Computed values

CaAgPaS4 (#74) by r2SCAN+rVV10 shifted to the HSE06 gap → RI at 589 nm (along a) 2.53, refractive index nb at 589 nm 2.64, n (E ∥ c, λ = 589 nm) 2.72
MnSn2TeO8 (Cmmm) by r2SCAN+U → average Bader volume per Mn atom 9.6 Å³, average Bader volume per Sn atom 10.2 Å³, average Bader volume per Te atom 8.6 Å³, average Bader volume per O atom 13.1 Å³
Ti4RuZn3 (#123) by r²SCAN → optical reflectivity R at 450 nm 48 %, optical reflectivity R at 550 nm 53 %, optical reflectivity R at 633 nm 56 %, optical reflectivity R at 650 nm 57 %
URhSn (#189) by r²SCAN → number of 6d electrons per uranium atom in filled states 2.6, centroid of the occupied U 6d PDOS (EF = 0) -2.82 eV, number of 5f electrons per uranium atom in filled states 3.0, centroid of the occupied U 5f PDOS (EF = 0) -0.70 eV, number of 4d electrons per rhodium atom in filled states 8.3, centroid of the occupied Rh 4d PDOS (EF = 0) -2.87 eV